Calculated properties

With PBEsol, we obtain for the Ge_Al-V_Al complex in alpha-alumina (R-3c) (lowest-energy state along the hop path) (remark: a rival form or path lies close; not checked against measurements) a lowest eigenvalue of the elastic dipole tensor in charge state -2, with the Fermi level at the VBM (positive for lattice expansion) of 3.6 eV, a second-largest principal value of the elastic dipole tensor P_ij at q = -2 with the Fermi level at the valence band edge (positive sign for expansion) of 12.4 eV and a maximum eigenvalue of the elastic dipole tensor P_ij for q = -2 and E_F = E_VBM (positive = expansive) of 12.4 eV.
Calculations on a vacancy of C next to a vacancy of Si in 3C-SiC (F-43m) (in its lowest form at each charge) with DD-r²SCAN (remark: not checked against measurements) yield a lowest eigenvalue of the elastic dipole tensor in charge state +1, with the Fermi level at the VBM (positive for lattice expansion) of -4.1 eV, a second-largest principal value of the elastic dipole tensor P_ij at q = +1 with the Fermi level at the valence band edge (positive sign for expansion) of -1.4 eV and a maximum eigenvalue of the elastic dipole tensor P_ij for q = +1 and E_F = E_VBM (positive = expansive) of 7.4 eV.
Calculations on interstitial N in α-quartz GeO2 (P3121) (in the lowest form on its migration path) with r2SCAN (remark: a rival form or path lies close; not checked against measurements) yield a lowest eigenvalue of the elastic dipole tensor in charge state -1, with the Fermi level at the VBM (positive for lattice expansion) of -5.3 eV, a second-largest principal value of the elastic dipole tensor P_ij at q = -1 with the Fermi level at the valence band edge (positive sign for expansion) of 3.9 eV and a maximum eigenvalue of the elastic dipole tensor P_ij for q = -1 and E_F = E_VBM (positive = expansive) of 4.5 eV.
Calculations on the point defect Si_Al in theta-copper dialuminide (I4/mcm) with PBEsol (remark: not checked against measurements) yield a lowest principal value of the force dipole tensor (positive when it dilates the crystal) of -2.7 eV, an intermediate eigenvalue of the elastic dipole tensor (positive for lattice expansion) of -1.9 eV and a largest principal value of the elastic dipole tensor (positive for lattice expansion) of 0.2 eV.
With HSEsol, we obtain for Al on Ga's site next to interstitial F in InGaZnO4 (P2/m) (with its cations ordered, in its lowest form at each charge) (remark: not checked against measurements) a lowest eigenvalue of the elastic dipole tensor in charge state -1, with the Fermi level at the VBM (positive for lattice expansion) of -2.3 eV, a second-largest principal value of the elastic dipole tensor P_ij at q = -1 with the Fermi level at the valence band edge (positive sign for expansion) of 6.4 eV and a maximum eigenvalue of the elastic dipole tensor P_ij for q = -1 and E_F = E_VBM (positive = expansive) of 11.7 eV.
With HSE06, we obtain for the Ge_Al-V_Al complex in aluminum nitride (most stable configuration of each charge state) (remark: not checked against measurements) a minimum principal component of the elastic dipole tensor for q = 0 (positive = expansive) of 3.5 eV, a median of the three elastic dipole tensor eigenvalues for the defect with charge 0 (positive when the crystal tends to expand) of 4.5 eV and a highest principal component of the elastic dipole tensor, P_max (charge state 0, positive for expansion of the host) of 7.6 eV.
With DD-r²SCAN, we obtain for the point defect Ag_Zr in m-zirconia (most stable configuration of each charge state) (remark: not checked against measurements) a lowest eigenvalue of the elastic dipole tensor in charge state -1, with the Fermi level at the VBM (positive for lattice expansion) of -1.1 eV, a second-largest principal value of the elastic dipole tensor P_ij at q = -1 with the Fermi level at the valence band edge (positive sign for expansion) of 3.7 eV and a maximum eigenvalue of the elastic dipole tensor P_ij for q = -1 and E_F = E_VBM (positive = expansive) of 9.8 eV.
With DD-r²SCAN, we obtain for the point defect Sr_Hf in ferroelectric orthorhombic hafnium oxide (most stable configuration of each charge state) (remark: not checked against measurements) a lowest eigenvalue of the elastic dipole tensor in charge state -2, with the Fermi level at the VBM (positive for lattice expansion) of 16.1 eV, a second-largest principal value of the elastic dipole tensor P_ij at q = -2 with the Fermi level at the valence band edge (positive sign for expansion) of 21.7 eV and a maximum eigenvalue of the elastic dipole tensor P_ij for q = -2 and E_F = E_VBM (positive = expansive) of 28.1 eV.
Calculations on the P_N-V_N complex in boron nitride (F-43m) (lowest-energy state along the hop path) with PBEsol (remark: not checked against measurements) yield a lowest eigenvalue of the elastic dipole tensor in charge state +1, with the Fermi level at the VBM (positive for lattice expansion) of 10.2 eV, a second-largest principal value of the elastic dipole tensor P_ij at q = +1 with the Fermi level at the valence band edge (positive sign for expansion) of 26.4 eV and a maximum eigenvalue of the elastic dipole tensor P_ij for q = +1 and E_F = E_VBM (positive = expansive) of 27.8 eV.
With DD-r²SCAN, we obtain for the P_Si-V_N complex in β-silicon nitride (most stable configuration of each charge state) (remark: not checked against measurements) a minimum principal component of the elastic dipole tensor for q = 0 (positive = expansive) of -18.2 eV, a median of the three elastic dipole tensor eigenvalues for the defect with charge 0 (positive when the crystal tends to expand) of -8.3 eV and a highest principal component of the elastic dipole tensor, P_max (charge state 0, positive for expansion of the host) of 9.1 eV.
With RPBE, we obtain for As on Si's site next to a vacancy of Si in fluorite-type CoSi2 (Fm-3m) (in the lowest form on its migration path) (remark: a rival form or path lies close; not checked against measurements) a lowest principal value of the force dipole tensor (positive when it dilates the crystal) of -2.2 eV, an intermediate eigenvalue of the elastic dipole tensor (positive for lattice expansion) of -2.2 eV and a largest principal value of the elastic dipole tensor (positive for lattice expansion) of 1.0 eV.
With HSE06, we obtain for the point defect N_O in β-gallium oxide (most stable configuration of each charge state) (remark: not checked against measurements) a lowest eigenvalue of the elastic dipole tensor in charge state +1, with the Fermi level at the VBM (positive for lattice expansion) of -7.3 eV, a second-largest principal value of the elastic dipole tensor P_ij at q = +1 with the Fermi level at the valence band edge (positive sign for expansion) of 5.5 eV and a maximum eigenvalue of the elastic dipole tensor P_ij for q = +1 and E_F = E_VBM (positive = expansive) of 9.8 eV.
With PBEsol, we obtain for the point defect B_i in body-centered cubic tantalum (lowest-energy state along the hop path) (remark: this method missed its lab check) a lowest principal value of the force dipole tensor (positive when it dilates the crystal) of 9.5 eV, an intermediate eigenvalue of the elastic dipole tensor (positive for lattice expansion) of 9.5 eV and a largest principal value of the elastic dipole tensor (positive for lattice expansion) of 19.4 eV.
Calculations on the point defect Ir_Ru in ruthenium with r2SCAN (remark: the same calculation in PBEsol missed its lab check) yield a lowest principal value of the force dipole tensor (positive when it dilates the crystal) of 1.3 eV, an intermediate eigenvalue of the elastic dipole tensor (positive for lattice expansion) of 1.3 eV and a largest principal value of the elastic dipole tensor (positive for lattice expansion) of 1.6 eV.
With RPBE, we obtain for the point defect Mg_Mo in tetragonal molybdenum disilicide (remark: not checked against measurements) a lowest principal value of the force dipole tensor (positive when it dilates the crystal) of 7.0 eV, an intermediate eigenvalue of the elastic dipole tensor (positive for lattice expansion) of 8.2 eV and a largest principal value of the elastic dipole tensor (positive for lattice expansion) of 8.2 eV.
Calculations on the point defect Cr_Ga in gallium nitride (most stable configuration of each charge state) with HSE06 (remark: not checked against measurements) yield a minimum principal component of the elastic dipole tensor for q = 0 (positive = expansive) of -1.1 eV, a median of the three elastic dipole tensor eigenvalues for the defect with charge 0 (positive when the crystal tends to expand) of 0.3 eV and a highest principal component of the elastic dipole tensor, P_max (charge state 0, positive for expansion of the host) of 5.2 eV.